Simulation summary

* Ru2ZrBa3O9 (space group P-3m1, No. 164): PBE energy of formation -2.29 eV per atom
* SnHfO4 (space group P-421m, No. 113): PBE energy of formation -2.48 eV per atom
* AlSc6YN8 (space group Pmm2, No. 25): MACE-MPA-0 (machine-learned potential) energy of formation -1.76 eV per atom
* ZrSiC2 (space group P3m1, No. 156): PBEsol energy of formation -0.04 eV per atom
* CuPt-ordered GaInSb2: PBE energy of formation -0.12 eV per atom
* HfAl2SrO6 (space group P4/mmm, No. 123): r2SCAN energy of formation -3.26 eV per atom
* ZnHgCd3Se5 (space group Cc, No. 9): r2SCAN energy of formation -0.67 eV per atom
* Co2AgPd (space group P2/m): PET-OMat-S (machine-learned potential) energy of formation 0.28 eV per atom
* Zn3SeTe2 (space group P3m1): SevenNet-0 (machine-learned potential) energy of formation -0.55 eV per atom
* Ga3TeSe2 (space group Cm, No. 8): PBE+D3(BJ) energy of formation -0.46 eV per atom
* ZnCd4O5 (space group I4/m, No. 87): PBEsol (remark: doubtful: it includes the strain energy of another functional's geometry) energy of formation -1.07 eV per atom
* Cd2Zn6S7Se (space group Cm): PBEsol+D3(BJ) energy of formation -0.74 eV per atom
* Au2H2PCl (space group Pm, No. 6): PBEsol+D3(BJ) (remark: doubtful: it includes the strain energy of another functional's geometry) energy of formation 0.14 eV per atom
* Ni5Fe3 (space group Pmm2, No. 25): PBE energy of formation -0.03 eV per atom
* OsNbLi2O6 (space group R-3, No. 148): WC (remark: doubtful: it includes the strain energy of another functional's geometry) energy of formation -1.97 eV per atom
* CuKO (space group P4/mmm, No. 123): MACE-MPA-0 (machine-learned potential) energy of formation -0.96 eV per atom
* Ni2CdSiO6 (space group P-3m1, No. 164): PBEsol energy of formation -1.11 eV per atom
* AgCoEu2 (space group P4/mmm, No. 123): PBEsol (remark: doubtful) energy of formation -0.05 eV per atom
* In8TeS3Se4 (space group P3m1, No. 156): r²SCAN+D3(BJ) energy of formation -0.65 eV per atom
* ZrTiS3Se (space group P3m1): PBE+D3(BJ) energy of formation -1.45 eV per atom
* Al2Sn (space group P-3m1, No. 164): SCAN (remark: doubtful: it includes the strain energy of another functional's geometry) energy of formation 0.21 eV per atom
* W2VCN2 (space group Amm2, No. 38): PBEsol energy of formation -0.56 eV per atom
* GaLi2Sr (space group R-3m, No. 166): PET-OMat-S (machine-learned potential) energy of formation -0.19 eV per atom
* NbP (space group P-6m2, No. 187): PET-MAD-S 1.6 (machine-learned potential) energy of formation -1.11 eV per atom